Computed values

* monoclinic W2Mo3S9Se (space group #8): HISS+SOC theoretical VBM–CBM gap 1.49 eV
* Ta4Pd (space group Fmmm), (001) surface, 11.1 Å film: HSE06 N(E) within ~0.2 eV of EF 0.803 states/eV per atom
* monoclinic Ni2V2O7 (space group #12): r2SCAN net magnetization 0.36 μB/atom
* orthorhombic CrIr (space group #51), (100)-oriented surface, 10.4 Å slab: r2SCAN γ_surf 2.69 J m-2
* Mg4Rh5Zn (space group P4/mmm): HSE06 theoretical VBM–CBM gap 0.00 eV
* orthorhombic Sc2S2BrI (space group #25), sheet, 1 ML: HSEsol theoretical lowest direct bandgap 2.855 eV
* tetragonal Mg3Au2In (space group #123): HSE06 N(E) within ~0.2 eV of EF 0.289 states/eV per atom
* orthorhombic Hf2TaNbGe2 (space group #71): PBEsol lowest zone-center optical phonon frequency (negative if imaginary) 90.13 cm-1
* tetragonal MoSn5 (space group #140): PET-OMat-S (machine-learned potential) average volume per atom 24.4 Å³ per atom
* hexagonal Co3NiCu2 (space group #187), (11-20)-oriented surface, 3.7 Å slab: r2SCAN E_vac − EF 4.46 eV
* trigonal Al6P3AsSb2 (space group #156), Hg-on-Al substitution (site 4 of 6), substituted fraction x = 1/18: r2SCAN a-axis length 4.031 Å, c 20.28 Å, ⟨dNN⟩ (dopant site, 4-fold coordination) 2.671 Å, change in average atomic volume 0.397 %
* tetragonal HgGaAlTe4 (space group #82), Ge-on-Al substitution, substituted fraction x = 1/5: PBEsol theoretical maximum bandgap in the neighbourhood of the Fermi energy 0.579 eV, theoretical energy of the lowest unoccupied state relative to the highest occupied state 0.000 eV